| Compound | Space group | Case | Theory | Remark | Result |
|---|---|---|---|---|---|
| single Ca atom on unsupported 1H-phase MoS2 monolayer with one substitutional O at an upper-face S site | - | - | rev-vdW-DF2 on r²SCAN+rVV10 geometries | not checked against measurements; assumes that the spin changes freely | Ea for penetration of the sheet from above, from the landing site 6.12 eV; energy barrier for penetration through the sheet from below, measured from the landing site 5.30 eV |
| Si(001)-(2×1):H surface, apart from the reacting sites | - | reaction AsH2C(CH3)3(g) → AsHC(CH3)3* + H* (dissociative adsorption) at the two atoms of one dimer (bare Si and bare Si), 2.36 nm² cell | HSE06-D3(BJ)//r²SCAN+rVV10 | r2SCAN+rVV10 missed its lab check on barriers | Ea from the adsorbed state 0.49 eV; ΔETS with reactants at infinite separation as reference -1.02 eV; activation energy for the back reaction 1.86 eV |
| amorphous Ga-Zn-O with Ga:Zn = 1:2 | - | Zn atom (bonded to 4 O at 1.97 to 2.06 Å), defect-free, quenched sample 2 | LAK on r²SCAN geometries | such values missed their lab check; a learned potential made the glass | electric quadrupole interaction constant C_Q(⁶⁷Zn) 16.9 MHz |
| amorphous In-Ga-Zn oxide (In:Ga:Zn = 2:3:1) | - | In atom (bonded to 6 O; 3.72 Å from the defect) at an O vacancy (charge +2; the missing O was bonded to 2 Ga and 1 Zn; nearest metals Zn at 1.6 Å, Ga at 2.4 Å, Ga at 2.7 Å, Zn at 3.5 Å and Ga at 3.5 Å) | HSE06 on r²SCAN geometries | such values missed their lab check, which had only other elements; a learned potential made the glass | ¹¹⁵In NMR quadrupolar coupling parameter C_Q 184 MHz |
| surface-hydroxylated (0001) α-Al2O3 (areal density of bridging OH = 15.3 nm⁻²) | - | intact adsorbed GaCl3, coverage 0.73 per nm² | r²SCAN on r²SCAN+rVV10 geometries | - | vacuum level (VL) shift due to the adsorbate, referenced to the adsorbate-free surface 1.14 eV |
| Mo(NH)Cl* → MoCl* + NH* on the Mo/N-terminated β-Mo2N(001) surface | - | - | RPBE//rev-vdW-DF2 | this method puts whole depositions too far uphill | reaction energy with each species adsorbed separately 0.46 eV |
| the aqueous cleavage of the Zr-O bond of Zr(OH)2F-OZr(OH)3 (a cluster model of ZrO2) by HF with H3O⁺ | - | 3 further explicit waters, etchant at 1 mol/L, its parts already together, a path on which the metal first binds the new group | LC-ωPBE-D3(BJ)/SMD//B3LYP-D4 | this method missed its lab check; the change with temperature is unreliable; the metal has fewer neighbors than in many solids, so may react far more easily than its film; the metal may hold too few waters; ωB97M-V's barriers on metals are below measured ones; forms with a further bridge, which can be much lower, were left out | log₁₀(k_TST/s⁻¹) per bond (80 °C, [preassociated etchant] = 1 M) 4.2 |
| wurtzite-structure GaN with 29.2% of its cation sites occupied by Sc | - | stress-free, one quasi-random Ga34Sc14N48 cell, lowest unconstrained path found for polarization reversal in 48 formula units | HSE06 on r²SCAN+rVV10 geometries | not checked against measurements | polarization switching barrier 80.7 meV per formula unit |
| reaction H2* + F* → HF* + H* on Si/Ti-terminated C54-TiSi2(131) (axes a < b < c) | - | - | harmonic transition-state theory on rev-vdW-DF2 | this method missed its lab check on barriers | base-10 logarithm of the per-site forward rate constant in s⁻¹ at 200 °C and unit coverages -4.0; base-10 logarithm of the per-site forward rate constant in s⁻¹ at 300 °C and unit coverages -1.3; base-10 logarithm of the per-site forward rate constant in s⁻¹ at 400 °C and unit coverages 0.6; common logarithm of the rate constant of the back reaction in s⁻¹ per site, at 300 °C and unit coverages 11.4 |
| SnF4(001) | - | reaction Sn(CH3)4* → Sn vacancy + Sn(CH3)4(g) at a top Sn atom (originally bonded to 6 F), 1.65 nm² cell | ωB97M-V//r²SCAN+rVV10 | not checked against measurements; a state is an ion pair, not a neutral adsorbed molecule; a state may be metastable | desorption energy (E_des) of the etch product 2.29 eV |
| Ge(100)-(2×1) with 0.5 ML SH and 0.5 ML H (one of each on every dimer, SH all on one side of the row) | - | band of the S-H stretch of SH bonded to Ge (4 modes per cell), 1.3 nm² cell | GGA-PBEsol | - | intensity-weighted band center in the harmonic approximation 2463 1/cm |
| gas-phase reaction Al(CH2CHCH2)(CH3)2 → Al(CH2CHCH)(CH3) + CH4 | - | - | r²SCAN+rVV10//PBE0-D3(BJ) | not checked against measurements | enthalpy of reaction at 298 K 100.7 kJ mol⁻¹ |
| phosphosilicate glass (PSG) with P:Si = 1:8 (Si32P4O74 model) | - | reaction Si-O + NH3 → Si-NH2 + H-O of one molecule with one Si-O bond, at one 1.65 Å bond picked for a low transition state, with the attacked Si bonded to 4 O, and the leaving O to 1 P and 1 Si at an angle of 153° to the bond, at the transition state | r²SCAN+rVV10 | the glass is a bond-switching model; the highest of 2 saddles | distance between the attacked Si and the leaving O 3.83 Å; separation between the Si under attack and the incoming molecule's N 1.67 Å; internuclear distance r from the transferred H to the N of the attacking molecule 2.69 Å; d(O_leaving–H_transferred) 0.97 Å |
| the reaction 11 NiSi2(s) + NiCp2(g) → 12 NiSi(s) + 10 SiC(s) + 5 H2(g) | - | - | optB88-vdW//rev-vdW-DF2 | this method missed its lab check, putting depositions too far uphill | electronic contribution to the reaction energy -10.28 eV; thermodynamic driving force as ΔG of reaction at 200 °C, each gas at 1 bar -12.62 eV; thermodynamic driving force as ΔG of reaction at 300 °C, each gas at 1 bar -12.89 eV; thermodynamic driving force as ΔG of reaction at 400 °C, each gas at 1 bar -13.16 eV |
| hexagonal 2H-WS2 (P63/mmc) with S sites 1.56% occupied by Cl (5.7×10²⁰ dopants/cm³) | - | bulk layered crystal, periodic array of neutral dopants, at the undoped r2SCAN+rVV10 lattice, no spin-orbit coupling | r²SCAN on r²SCAN+rVV10 geometries | not checked against measurements; the sampled k-points may miss some valleys | εF − εc for the undoped host with a jellium background at matched electron concentration 0.135 eV |
| dissociative electron attachment to gas-phase GeH3(OH) producing GeH3⁻ and OH | - | - | r²SCAN-D4//ωB97X-D3(BJ) | not checked against measurements | minimum energy thermochemically required for the reaction at 0 K 2.48 eV |
| S on the Ni site at the (101) twin boundary in MnP-type NiSi | - | one solute atom per 1.01 nm² | GGA-PBEsol | not checked against measurements; the solute relaxes over 1 Å off that site | solute segregation energy to the energetically preferred site from a substitutional site in bulk NiSi (negative if bound) -1.70 eV |
| cleavage of the Al–CH3CH(CH2)CH3 bond in adsorbed Al(CH3CH(CH2)CH3)I2, yielding AlI2* + CH3CH(CH2)CH3*, on Al/Sc-terminated Al3Sc(111) | - | - | harmonic transition-state theory on rev-vdW-DF2 | this method missed its lab check on barriers | log10 of the forward rate constant in s⁻¹ at 200 °C 0.1; log10 of the forward rate constant in s⁻¹ at 300 °C 2.2; log10 of the forward rate constant in s⁻¹ at 400 °C 3.8; common logarithm of the rate constant of the back reaction in s⁻¹ per site, at 300 °C and unit coverages 6.7; reactive sticking coefficient at 300 °C (log10) 0.0 |
| CoSi | P213, No. 198 | free-standing (111) slab, 0.76 nm thick,, 12 atomic layers, unlike faces with the top one Co-terminated and cut 0.71 Å above the next Si layer | r²SCAN | magnetic here, unlike the bulk, perhaps spuriously; functionals differ widely on its moments | density of states at the Fermi level 0.254 states/(eV atom) |
| N(CH3)2-precovered Mo(110) (2.7 N(CH3)2 per nm²) with adsorbed H2 | - | 1.12 nm² cell | rev-vdW-DF2 | an adsorbed state may be short-lived | Bader charge on the adsorbate (net) -0.21 e; work function shift upon adsorption -0.06 eV; highest adsorbate normal-mode frequency (harmonic approximation) 2267 1/cm |
| amorphous Ga-Zn-O with Ga:Zn = 1:5 | - | Zn atom (with a share of the trapped electrons; neighbours O at 1.95 and 1.96 Å; H at 2.00 Å; nearest metal Zn at 2.46 Å; 1.44 Å from the defect) at an O vacancy holding one H (charge -1; as H on metal; the missing O was bonded to 4 Zn; nearest metals Zn at 1.4 Å, Zn at 1.6 Å, Zn at 1.8 Å, Zn at 2.2 Å and Zn at 3.6 Å) | LAK ΔSCF on r²SCAN geometries | not checked against measurements; a learned potential made the glass; metals trap two of the electrons, and in HSE06 such forms are almost never as stable as charge +1; without the cell's charged background, about 0.2 eV higher per unit of positive charge | ΔEB(Zn 2p) with respect to the pristine-film Zn average 0.23 eV |
| amorphous mixed oxide of indium, gallium and zinc in the atomic proportions 1:3:2 | - | O atom (bonded to 3 Ga; 2.85 Å from the defect) at an O vacancy holding two H (charge +2; as one H on metal and a hydroxyl; the missing O was bonded to 1 In, 1 Ga and 2 Zn; nearest metals Ga at 1.7 Å, Zn at 2.1 Å, Zn at 2.3 Å, In at 2.8 Å and Ga at 3.5 Å) | LAK on r²SCAN geometries | such values missed their lab check; a learned potential made the glass | ¹⁷O quadrupole coupling C_Q (eQV_zz/h) 5.82 MHz |
| the reaction 3 MoH2Cp2(g) + SiH3N(CH3)2(g) → Mo3Si(s) + 6 CpH(g) + CH3NCH2(g) + 2 H2(g) | - | - | optB88-vdW//rev-vdW-DF2 | this method missed its lab check, putting depositions too far uphill | electronic contribution to the reaction energy 0.78 eV; thermodynamic driving force as ΔG of reaction at 200 °C, each gas at 1 bar -2.96 eV; thermodynamic driving force as ΔG of reaction at 300 °C, each gas at 1 bar -3.74 eV; thermodynamic driving force as ΔG of reaction at 400 °C, each gas at 1 bar -4.49 eV |
| gaseous Ni(CO)(CNMe) | - | name: carbonyl(methyl isocyanide)nickel | ωB97M-V without VV10//ωB97X-D3(BJ) | not checked against measurements | static isotropic electronic polarizability α_iso 13.4 Å³ |